First-principles data

With rVV10, we obtain for NbSn₂PtTe₈ in P2/m a near-Fermi-level density of states (DOS, window half-width ≈ 0.4 eV) of 0.652 states/eV per atom, a G_Hill of 13.62 GPa, a Young's modulus E in the Hill approximation of 36.49 GPa and a ν (Hill average) of 0.340.